Calculated properties

| Crystal | Symmetry | Case | Theory | Remark | Result |
|---|---|---|---|---|---|
| MoC (molybdenum monocarbide) | P-6m2 | H bound to the Mo vacancy, H in 1-fold C coordination | PBEsol on rescaled r2SCAN geometries | not checked against measurements | binding energy of interstitial H to the vacancy (positive if they attract, without zero-point energy) 0.97 eV; binding energy of interstitial H to the vacancy (positive if they attract, with zero-point energy from r2SCAN) 0.99 eV |
| gaseous SnMe3I⁻ | - | doublet, anion of: iodotrimethyltin | ωB97X-D3(BJ) | - | zero-point energy 2.901 eV |
| aqueous [Al(C4H3O6)(H2O)3] | - | octahedral, singlet, ligand bound by 1 alcohol O and 2 carboxyl O, protonated at alcohol O; ligand, in any protonation state: L-tartrate | B3LYP-D4/C-PCM with no outer waters | - | bond length from Al to the ligand's alcohol O 1.811 Å; bond length from Al to the ligand's carboxyl O 1.898 Å; shortest bond length from Al to water 1.937 Å; longest bond length from Al to water 1.970 Å |
| reaction CFClBrI(g) + e⁻ → CFClI(g) + Br⁻(g) | - | - | B2GP-PLYP-D3(BJ)//ωB97X-D3(BJ) | not checked against measurements | thermochemical threshold energy at 0 K -0.81 eV |
| gas-phase reaction Si(NHtBu)4 → Si(NHtBu)3 + NHtBu | - | - | a collision-limit estimate on ωB97M-V//PBE0-D3(BJ) | not checked against measurements | log10 of an upper bound on the high-pressure rate constant in s⁻¹ (200 °C) -27.8; log10 of an upper bound on the high-pressure rate constant in s⁻¹ (300 °C) -19.2; log10 of an upper bound on the high-pressure rate constant in s⁻¹ (400 °C) -13.2 |
| h-boron nitride | - | hydrogen–vacancy complex (H_i–V_B), at the measured lattice, charge -1, spin 1/2, about C2v symmetry, nucleus: B with 3 N at 1.39 to 1.47 Å, 1.39 Å from the atom with the most spin, mean of 2 alike | r2SCAN on HSE06 geometries | in a test radical the isotropic part was over 25% off the all-electron value | isotropic ¹¹B hyperfine coupling a -12.5 MHz; axial ¹¹B hyperfine coupling b (A∥ = a + 2b) 3.16 MHz |
| amorphous multicomponent oxide with In, Ga and Zn cations in a mole ratio of 2:1:1 | - | O atom (neighbours Zn at 1.96 Å (which has 4 O), In at 2.10 Å (6 O), In at 2.12 Å (5 O), In at 2.30 Å (6 O)), quenched structure 4, no defects | HSE06 ΔSCF on r2SCAN geometries | not checked against measurements; a learned potential made the glass | core-level O 1s binding-energy shift (relative to its element's mean in the defect-free film) -0.27 eV |
| amorphous multicomponent oxide with In, Ga and Zn cations in a mole ratio of 1:1:4 | - | Zn atom (bonded to 3 O; to 4 O without the defect; 1.77 Å from the defect) at an O vacancy (charge 0; the missing O was bonded to 1 In, 1 Ga and 1 Zn; nearest metals In at 1.1 Å, Zn at 1.8 Å, Ga at 2.9 Å, Zn at 3.1 Å and Zn at 3.3 Å) | r²SCAN | not checked against measurements; a learned potential made the glass; with the core hole its sign may differ | initial-state Zn 1s binding-energy shift (relative to its element's mean in the defect-free film) 0.68 eV; initial-state Zn 1s binding-energy shift (relative to the same atom without the defect) 0.59 eV |
| β-Si3N4(0001) surface terminated with 6.0 NH2 and 6.0 NH per nm² | - | band of the bend of CH bonded to two C and Hf (the 4th highest in wavenumber of 5 such; 2 modes per cell) at the reacting site after the step N-H* + HfCp(NMe2)3 → N-Hf(C5H5)(NMe2)2* + HNMe2, 1.5 nm² supercell | GGA-PBEsol | not checked against measurements; the product may have lower forms; rough, from few k-points | infrared intensity (per cell, summed over both in-plane directions) 8.9 km/mol |
| tetragonal Ni12P5 | - | after r2SCAN structural relaxation | LAK | - | ballistic conductance per area (across the (001) plane) 0.560 ×10¹⁵ S/m²; ballistic conductance per area (across the (100) plane) 0.424 ×10¹⁵ S/m²; ballistic conductance per area (across the (110) plane) 0.405 ×10¹⁵ S/m²; ballistic conductance per area (across the (101) plane) 0.552 ×10¹⁵ S/m²; ballistic conductance per area (across the (111) plane) 0.539 ×10¹⁵ S/m² |
| SiO2 on polar GaN surfaces | - | Ga atom (bonded to 3 N at 1.89 to 2.00 Å and 1 O at 2.01 Å; 2.2 Å from the defect's centre; 0.4 Å into the GaN from the interface at the N face (000-1) of GaN) at interstitial H (charge +1; 2.5 Å into the GaN from the interface at the N face (000-1) of GaN) in a stack | HSE | one small model of the interface | intrinsic-atomic-orbital (IAO) charge of Ga (ground state) 0.88 e |
| hydroxylated α-Al2O3(0001) with a bridging OH density of 15.3 nm⁻² | - | band of the bend of OH bonded to two Al (the 2nd highest in wavenumber of 4 such; 2 modes per cell) at the reacting site before the step O-H* + SiMe3Cl → O-SiMe3* + HCl, 1.4 nm² supercell | r2SCAN+rVV10 | such values missed their lab check in r2SCAN+rVV10 | harmonic wavenumber of the band's lowest mode 910 cm-1; harmonic wavenumber of the band's highest mode 926 cm-1 |